Calculated properties

formula	functional	remark	energy difference between interstitial B and the most stable state of B there [eV]
grain-boundary diffusion of B in the fcc Rh Σ5 (001) twist boundary	r²SCAN	this method missed its lab check; may depend on the cell's width	0.00